Relaxed structures from a DFT study of Ta on Si's site at the Si core of the Lomer edge dislocation in SiC (F-43m)

They can include metastable forms and reference structures, such as a clean host or a free molecule. Learned potentials proposed many of the starting structures, and made any amorphous part.

The defect in the dipole's cell (C280Si279Ta, charge -1), relaxed in r2SCAN:
560
Lattice="15.3561 -15.482 -1.5404 15.3562 15.482 1.5401 0 0 12.3218" pbc="T T T"
Si 15.317 -13.82 0
C 13.918 -12.653 -0.001
C 16.971 -12.724 0
Si 15.751 -9.396 0
Si 18.829 -9.436 0.002
Si 12.74 -9.32 -0.001
Si 9.73 -9.209 -0.001
C 14.278 -8.266 -0.001
C 17.314 -8.302 0.001
C 20.432 -8.348 0.001
C 8.187 -8.196 0
C 11.271 -8.208 -0.002
Si 6.648 -5.17 0.007
Si 9.735 -5.169 0.006
Si 12.741 -5.072 -0.001
Si 15.737 -4.989 0
Si 18.823 -4.949 0
Si 21.965 -4.881 0
Si 25.117 -4.881 0
C 8.194 -4.192 0.015
C 5.161 -4.086 0.021
C 11.199 -4.06 -0.001
C 14.169 -3.908 0
C 17.218 -3.861 0
C 20.341 -3.791 0
C 26.746 -3.79 -0.001
C 23.543 -3.691 0
Si 9.34 -1.032 0.007
Si 4.176 -0.675 0.005
Si 12.204 -0.677 -0.001
Si 1.125 -0.583 0
Si 15.253 -0.584 0
Si 18.356 -0.518 -0.001
Si 28.732 -0.516 -0.001
Si 21.549 -0.368 0
Si 25.536 -0.366 -0.001
Si 7.042 -1.026 0.067
C 15.068 -14.906 1.54
Si 14.077 -11.564 1.539
Si 17.126 -11.629 1.54
C 18.76 -10.556 1.541
C 15.666 -10.49 1.54
C 12.679 -10.376 1.539
Si 8.19 -7.188 1.542
Si 11.278 -7.191 1.541
Si 14.292 -7.196 1.539
Si 17.327 -7.189 1.54
Si 20.435 -7.197 1.541
Si 23.542 -7.202 1.541
C 6.64 -6.184 1.544
C 9.739 -6.184 1.543
C 12.781 -6.12 1.539
C 15.79 -6.082 1.54
C 18.868 -6.073 1.54
C 21.989 -6.033 1.541
Si 11.131 -3.018 1.541
Si 14.046 -2.823 1.54
Si 17.098 -2.758 1.54
Si 20.255 -2.666 1.54
Si 26.829 -2.666 1.54
Si 23.54 -2.536 1.54
C 9.607 -2.052 1.542
C 3.93 -1.762 1.54
C 12.449 -1.76 1.539
C 15.468 -1.671 1.54
C 18.562 -1.612 1.54
C 28.528 -1.611 1.54
C 21.773 -1.48 1.54
C 25.316 -1.479 1.54
Si 10.142 1.437 1.541
Si 3.052 1.6 1.542
Si 13.327 1.596 1.54
Si 16.415 1.659 1.54
Si 19.436 1.756 1.54
Si 27.651 1.758 1.54
Si 22.253 2.083 1.54
Si 24.833 2.084 1.54
C 8.183 2.42 1.542
C 4.779 2.663 1.544
C 11.595 2.658 1.54
C 14.761 2.758 1.54
C 17.813 2.829 1.54
C 20.7 3.046 1.54
C 26.387 3.047 1.539
C 23.543 3.321 1.54
Si 9.751 5.947 1.542
Si 6.622 5.951 1.543
Si 12.899 6.039 1.54
Si 15.978 6.081 1.54
Si 18.991 6.159 1.54
Si 22.002 6.272 1.54
C 8.187 7.115 1.542
C 11.297 7.133 1.541
C 14.414 7.177 1.54
C 17.451 7.214 1.54
C 20.459 7.273 1.54
Si 18.981 10.392 1.55
Si 12.905 10.532 1.54
Si 15.991 10.488 1.541
C 14.512 11.621 1.54
C 17.56 11.568 1.542
Si 8.191 -3.177 1.551
Si 5.247 -3.024 1.551
C 6.769 -2.057 1.572
Si 6.237 1.448 1.55
Si 15.316 -13.82 3.08
C 13.918 -12.652 3.08
C 16.971 -12.724 3.08
Si 15.752 -9.397 3.079
Si 18.829 -9.437 3.079
Si 12.742 -9.322 3.08
Si 9.732 -9.21 3.08
C 14.28 -8.267 3.079
C 17.315 -8.302 3.08
C 20.432 -8.348 3.08
C 8.188 -8.2 3.081
C 11.274 -8.212 3.08
Si 6.65 -5.168 3.083
Si 9.732 -5.166 3.081
Si 12.741 -5.074 3.079
Si 15.737 -4.989 3.08
Si 18.823 -4.949 3.08
Si 21.965 -4.881 3.08
Si 25.118 -4.88 3.08
C 8.19 -4.186 3.084
C 5.174 -4.07 3.084
C 11.201 -4.063 3.079
C 14.168 -3.908 3.079
C 17.218 -3.86 3.08
C 20.34 -3.79 3.08
C 26.747 -3.79 3.08
C 23.543 -3.691 3.08
Si 7.042 -1.033 3.088
Si 9.341 -1.036 3.08
Si 4.18 -0.675 3.081
Si 12.202 -0.677 3.079
Si 1.127 -0.582 3.08
Si 15.252 -0.583 3.08
Si 18.355 -0.518 3.08
Si 28.733 -0.515 3.08
Si 21.549 -0.368 3.08
Si 25.537 -0.366 3.08
C 5.897 0.38 3.083
C 10.482 0.377 3.079
C 2.8 0.515 3.081
C 13.579 0.515 3.08
C 16.666 0.575 3.08
C 19.761 0.673 3.08
C 27.328 0.674 3.08
C 22.725 1.068 3.08
C 24.363 1.068 3.08
Si 8.186 3.59 3.082
Si 4.908 3.773 3.082
Si 11.465 3.766 3.08
Si 14.604 3.849 3.08
Si 17.654 3.915 3.08
Si 20.607 4.097 3.08
Si 26.48 4.099 3.08
Si 23.544 4.285 3.08
C 6.595 4.79 3.082
C 9.778 4.787 3.081
C 12.969 4.923 3.08
C 16.064 4.991 3.08
C 19.052 5.106 3.08
C 22.013 5.268 3.08
C 25.074 5.268 3.08
Si 11.292 8.282 3.081
Si 14.401 8.288 3.08
Si 17.436 8.277 3.083
Si 20.456 8.289 3.083
C 9.742 9.449 3.081
C 12.862 9.408 3.08
C 15.939 9.396 3.081
C 18.945 9.351 3.087
Si 14.633 12.723 3.08
Si 17.688 12.657 3.08
C 16.267 13.81 3.08
C 15.068 -14.906 4.62
Si 14.076 -11.564 4.621
Si 17.126 -11.628 4.62
C 18.757 -10.553 4.619
C 15.666 -10.489 4.62
C 12.679 -10.376 4.621
Si 8.19 -7.187 4.621
Si 11.279 -7.191 4.619
Si 14.293 -7.198 4.619
Si 17.328 -7.19 4.62
Si 20.435 -7.198 4.62
Si 23.542 -7.203 4.621
C 6.641 -6.183 4.621
C 9.739 -6.184 4.619
C 12.783 -6.123 4.618
C 15.791 -6.083 4.62
C 18.869 -6.074 4.62
C 21.989 -6.034 4.621
Si 8.191 -3.175 4.618
Si 5.248 -3.021 4.617
Si 11.132 -3.019 4.617
Si 14.047 -2.824 4.62
Si 17.099 -2.759 4.62
Si 20.255 -2.666 4.621
Si 26.829 -2.666 4.62
Si 23.54 -2.536 4.62
C 6.769 -2.052 4.606
C 9.608 -2.053 4.617
C 3.929 -1.762 4.621
C 12.451 -1.761 4.619
C 15.469 -1.671 4.62
C 18.563 -1.613 4.62
C 28.528 -1.611 4.62
C 21.773 -1.48 4.62
C 25.316 -1.479 4.62
Si 6.235 1.447 4.615
Si 10.146 1.436 4.618
Si 3.051 1.6 4.62
Si 13.327 1.596 4.62
Si 16.416 1.659 4.62
Si 19.436 1.756 4.621
Si 27.651 1.758 4.62
Si 22.254 2.083 4.621
Si 24.833 2.084 4.62
C 8.183 2.418 4.621
C 4.778 2.662 4.62
C 11.596 2.658 4.62
C 14.761 2.758 4.62
C 17.814 2.829 4.62
C 20.7 3.047 4.621
C 26.387 3.047 4.62
C 23.544 3.321 4.621
Si 9.751 5.947 4.62
Si 6.622 5.951 4.62
Si 12.898 6.039 4.62
Si 15.977 6.079 4.62
Si 18.99 6.157 4.621
Si 22.002 6.271 4.621
C 8.187 7.115 4.62
C 11.297 7.132 4.62
C 14.414 7.176 4.62
C 17.449 7.21 4.621
C 20.459 7.269 4.622
Si 18.991 10.402 4.623
Si 12.907 10.533 4.62
Si 15.995 10.49 4.62
C 14.515 11.621 4.62
C 17.565 11.572 4.62
C 5.166 -4.08 6.149
Si 7.047 -1.026 6.12
Si 15.315 -13.82 6.16
C 13.918 -12.652 6.161
C 16.97 -12.724 6.161
Si 15.751 -9.397 6.161
Si 18.83 -9.438 6.161
Si 12.741 -9.32 6.161
Si 9.731 -9.209 6.162
C 14.279 -8.266 6.16
C 17.315 -8.303 6.161
C 20.431 -8.348 6.161
C 8.188 -8.196 6.163
C 11.272 -8.208 6.162
Si 6.65 -5.168 6.158
Si 9.735 -5.168 6.157
Si 12.746 -5.076 6.157
Si 15.738 -4.99 6.16
Si 18.824 -4.949 6.16
Si 21.965 -4.881 6.161
Si 25.117 -4.881 6.161
C 8.195 -4.189 6.154
C 11.206 -4.066 6.154
C 14.172 -3.91 6.159
C 17.22 -3.861 6.16
C 20.341 -3.791 6.161
C 26.746 -3.79 6.16
C 23.543 -3.692 6.161
Si 9.345 -1.037 6.154
Si 4.177 -0.675 6.156
Si 12.208 -0.679 6.158
Si 1.125 -0.583 6.16
Si 15.255 -0.584 6.161
Si 18.357 -0.518 6.16
Si 28.732 -0.516 6.16
Si 21.55 -0.368 6.161
Si 25.536 -0.366 6.16
C 5.896 0.383 6.154
C 10.486 0.376 6.156
C 2.799 0.515 6.162
C 13.582 0.514 6.16
C 16.668 0.575 6.16
C 19.762 0.673 6.161
C 27.328 0.674 6.161
C 22.725 1.068 6.161
C 24.363 1.068 6.161
Si 8.186 3.596 6.158
Si 4.905 3.779 6.154
Si 11.467 3.768 6.158
Si 14.605 3.85 6.16
Si 17.655 3.915 6.161
Si 20.607 4.097 6.161
Si 26.48 4.099 6.161
Si 23.544 4.285 6.161
C 6.594 4.793 6.159
C 9.779 4.787 6.16
C 12.97 4.924 6.159
C 16.065 4.991 6.161
C 19.053 5.106 6.162
C 22.013 5.267 6.162
C 25.075 5.268 6.161
Si 11.292 8.281 6.16
Si 14.401 8.287 6.16
Si 17.437 8.278 6.159
Si 20.457 8.289 6.161
C 9.742 9.448 6.161
C 12.862 9.407 6.16
C 15.94 9.396 6.159
C 18.947 9.352 6.158
Si 14.633 12.723 6.16
Si 17.688 12.657 6.16
C 16.267 13.81 6.16
C 6.754 -2.097 7.589
C 15.062 -14.906 7.701
Si 14.076 -11.564 7.701
Si 17.126 -11.629 7.701
C 18.759 -10.557 7.702
C 15.666 -10.49 7.701
C 12.678 -10.375 7.701
Si 8.189 -7.184 7.702
Si 11.276 -7.186 7.702
Si 14.292 -7.196 7.7
Si 17.328 -7.19 7.701
Si 20.435 -7.198 7.702
Si 23.542 -7.204 7.701
C 6.64 -6.176 7.703
C 9.734 -6.175 7.703
C 12.781 -6.12 7.7
C 15.791 -6.083 7.7
C 18.869 -6.074 7.701
C 21.989 -6.034 7.701
Si 8.207 -3.177 7.683
Si 5.223 -3.043 7.682
Si 11.149 -3.026 7.694
Si 14.053 -2.825 7.699
Si 17.102 -2.759 7.7
Si 20.256 -2.666 7.701
Si 26.828 -2.667 7.7
Si 23.54 -2.536 7.701
C 9.626 -2.055 7.685
C 3.918 -1.769 7.693
C 12.462 -1.761 7.699
C 15.475 -1.672 7.7
C 18.565 -1.613 7.701
C 28.526 -1.612 7.7
C 21.774 -1.481 7.701
C 25.316 -1.479 7.7
Si 10.165 1.433 7.697
Si 6.251 1.481 7.669
Si 3.05 1.601 7.698
Si 13.336 1.594 7.7
Si 16.419 1.658 7.701
Si 19.437 1.755 7.701
Si 27.65 1.758 7.701
Si 22.254 2.083 7.701
Si 24.833 2.084 7.701
C 8.173 2.431 7.701
C 4.777 2.676 7.692
C 11.601 2.664 7.697
C 14.765 2.759 7.7
C 17.815 2.829 7.701
C 20.701 3.047 7.701
C 26.387 3.047 7.701
C 23.544 3.321 7.701
Si 9.751 5.946 7.701
Si 6.621 5.951 7.701
Si 12.899 6.038 7.7
Si 15.979 6.081 7.701
Si 18.991 6.159 7.702
Si 22.002 6.272 7.702
C 8.187 7.114 7.701
C 11.297 7.131 7.701
C 14.414 7.177 7.7
C 17.451 7.214 7.701
C 20.46 7.272 7.703
Si 18.985 10.396 7.695
Si 12.906 10.532 7.7
Si 15.992 10.488 7.699
C 14.513 11.62 7.7
C 17.56 11.568 7.698
Si 15.316 -13.82 9.241
C 13.918 -12.653 9.241
C 16.971 -12.724 9.242
Si 15.751 -9.396 9.241
Si 18.83 -9.438 9.243
Si 12.74 -9.32 9.241
Si 9.73 -9.209 9.241
C 14.278 -8.265 9.241
C 17.314 -8.303 9.241
C 20.431 -8.348 9.242
C 8.187 -8.196 9.242
C 11.271 -8.208 9.241
Si 6.647 -5.161 9.243
Si 9.728 -5.156 9.241
Si 12.741 -5.072 9.241
Si 15.737 -4.989 9.24
Si 18.823 -4.949 9.241
Si 21.965 -4.882 9.241
Si 25.117 -4.881 9.241
C 8.18 -4.16 9.243
C 5.172 -4.06 9.244
C 11.2 -4.059 9.24
C 14.17 -3.909 9.24
C 17.219 -3.861 9.241
C 20.341 -3.791 9.241
C 26.746 -3.79 9.241
C 23.543 -3.692 9.241
Si 9.444 -1.005 9.219
Si 4.129 -0.701 9.239
Si 12.239 -0.674 9.239
Si 1.113 -0.586 9.241
Si 15.265 -0.584 9.24
Si 18.36 -0.518 9.241
Si 28.729 -0.516 9.241
Si 21.551 -0.368 9.241
Si 25.536 -0.366 9.241
C 10.565 0.395 9.239
C 2.785 0.515 9.242
C 5.802 0.499 9.245
C 13.607 0.515 9.24
C 16.676 0.575 9.241
C 19.765 0.672 9.241
C 27.326 0.673 9.241
C 22.725 1.068 9.241
C 24.362 1.068 9.241
Si 8.182 3.601 9.243
Si 4.909 3.775 9.243
Si 11.467 3.767 9.241
Si 14.606 3.85 9.241
Si 17.655 3.915 9.242
Si 20.608 4.097 9.242
Si 26.48 4.099 9.241
Si 23.544 4.285 9.241
C 6.593 4.794 9.243
C 9.779 4.786 9.242
C 12.97 4.923 9.241
C 16.065 4.992 9.241
C 19.053 5.106 9.242
C 22.013 5.268 9.242
C 25.074 5.268 9.242
Si 11.292 8.28 9.241
Si 14.4 8.287 9.241
Si 17.438 8.281 9.241
Si 20.457 8.293 9.242
C 9.742 9.448 9.241
C 12.861 9.407 9.241
C 15.939 9.396 9.24
C 18.949 9.359 9.241
Si 17.676 12.65 9.237
Si 14.629 12.721 9.24
C 16.261 13.809 9.24
Ta 7.008 -1.03 9.28
C 15.068 -14.906 10.781
Si 14.076 -11.564 10.781
Si 17.126 -11.628 10.783
C 18.757 -10.553 10.785
C 15.665 -10.489 10.781
C 12.678 -10.375 10.781
Si 8.188 -7.184 10.782
Si 11.275 -7.187 10.78
Si 14.291 -7.196 10.781
Si 17.327 -7.19 10.782
Si 20.435 -7.198 10.783
Si 23.542 -7.203 10.782
C 6.64 -6.175 10.782
C 9.734 -6.174 10.78
C 12.78 -6.119 10.781
C 15.79 -6.083 10.781
C 18.868 -6.074 10.782
C 21.989 -6.034 10.782
Si 8.202 -3.188 10.807
Si 5.211 -3.052 10.81
Si 11.136 -3.018 10.78
Si 14.049 -2.824 10.781
Si 17.1 -2.759 10.782
Si 20.256 -2.666 10.781
Si 26.828 -2.667 10.781
Si 23.54 -2.536 10.781
C 9.604 -2.041 10.784
C 3.916 -1.768 10.789
C 12.454 -1.759 10.78
C 15.471 -1.672 10.781
C 18.564 -1.613 10.781
C 28.525 -1.612 10.781
C 21.774 -1.481 10.781
C 25.315 -1.479 10.781
Si 10.165 1.432 10.781
Si 6.254 1.482 10.818
Si 3.052 1.601 10.785
Si 13.335 1.595 10.781
Si 16.419 1.658 10.781
Si 19.437 1.755 10.781
Si 27.65 1.758 10.781
Si 22.254 2.083 10.781
Si 24.833 2.084 10.781
C 8.175 2.436 10.786
C 4.778 2.676 10.795
C 11.601 2.663 10.784
C 14.764 2.759 10.782
C 17.815 2.83 10.782
C 20.701 3.047 10.782
C 26.387 3.047 10.781
C 23.544 3.321 10.782
Si 9.751 5.946 10.783
Si 6.62 5.951 10.784
Si 12.899 6.038 10.781
Si 15.979 6.081 10.782
Si 18.991 6.159 10.782
Si 22.002 6.272 10.782
C 8.187 7.114 10.782
C 11.297 7.131 10.782
C 14.414 7.177 10.781
C 17.451 7.214 10.782
C 20.46 7.273 10.782
Si 18.987 10.402 10.782
Si 12.905 10.531 10.781
Si 15.991 10.487 10.781
C 14.512 11.62 10.781
C 17.56 11.57 10.781
C 6.74 -2.12 10.934
C 5.894 0.384 12.334
C 10.482 0.377 12.322
C 2.799 0.515 12.323
C 13.58 0.514 12.322
C 16.667 0.575 12.321
C 19.761 0.672 12.322
C 27.328 0.673 12.321
C 22.725 1.067 12.322
C 24.362 1.068 12.321
Si 8.187 3.6 12.329
Si 4.906 3.781 12.333
Si 11.467 3.768 12.324
Si 14.605 3.85 12.322
Si 17.655 3.915 12.322
Si 20.607 4.097 12.322
Si 26.48 4.099 12.321
Si 23.543 4.285 12.322
C 6.594 4.794 12.327
C 9.78 4.789 12.325
C 12.97 4.924 12.322
C 16.065 4.992 12.322
C 19.053 5.106 12.322
C 22.013 5.268 12.322
C 25.074 5.268 12.321
Si 11.292 8.281 12.322
Si 14.4 8.287 12.322
Si 17.438 8.28 12.322
Si 20.457 8.293 12.322
C 9.742 9.448 12.322
C 12.862 9.407 12.321
C 15.939 9.397 12.322
C 18.949 9.358 12.323
Si 14.628 12.721 12.321
Si 17.675 12.651 12.324
C 16.26 13.809 12.321
